Calculated properties

Task: estimate the HSE12 result for the (010) surface of Y7Pt2Se2 in Imm2 (7.5 Å film) (remark: doubtful: it includes the strain energy of another functional's geometry).
Answer: surface energy 1.51 J/m2

Task: estimate the r²SCAN+SOC result for the (100) facet of GeRhZr4 in I422 (9.8 Å slab) (remark: doubtful: it includes the strain energy of another functional's geometry).
Answer: surface energy 2.08 J/m2